First-principles data

Crystal & Space group & System & Functional & Remark & Result \\
\hline
tetragonal MgGa2Al2 & I4/mmm & - & v2-sregTM & doubtful & density of electronic states g(E) within roughly 0.4 eV on either side of the Fermi level 0.281 states/eV per atom \\
monoclinic ordered In0.875Al0.125P0.125Sb0.875 & Pm & Hg_In (site 6 of 7), 7.14% Hg-doped & r²SCAN & - & density of electronic states g(E) within roughly 0.4 eV on either side of the Fermi level 0.372 states/eV per atom \\
Ca3PBr3 & Pm-3m & Cu substituting for Ca, 4.76% Cu & r²SCAN & doubtful: differences from other cells or methods may come from unequal k-meshes, smearings or other settings & largest local spin magnetic moment μ_spin 0.598 Bohr magnetons \\
monoclinic Ta6Ru5Rh & C2/m & - & PBEsol & - & density of electronic states g(E) within roughly 0.4 eV on either side of the Fermi level 0.633 states/eV per atom; Voigt–Reuss–Hill shear modulus 95.62 GPa; E_VRH 256.6 GPa; Hill-averaged Poisson ratio 0.342; v_L (polycrystal) 5.131 km/s; polycrystalline transverse sound velocity 2.515 km/s \\
hexagonal RaPdO3 & P6_3mc & neutral v_Pd, simulation box of 30 atoms & r²SCAN & - & net magnetic moment of the simulation cell (spin only) 4 Bohr magnetons; largest local spin magnetic moment μ_spin 0.456 Bohr magnetons \\
Ba2SrIn & I-4 & - & PET-OMat-S (machine-learned potential) & - & bulk modulus B_0 14 GPa \\
tetragonal LaAu2ZnAl(100) slab & I-4m2 & thickness t = 6.3 Å & r²SCAN & - & surface energy 1.20 J/m2 \\
monoclinic LiGaAs2O7 & C2 & neutral v_O (site 1 of 4), 33-atom supercell, elemental reference states & HSE06 & doubtful: it includes the strain energy of another functional's geometry & formation enthalpy 2.78 eV \\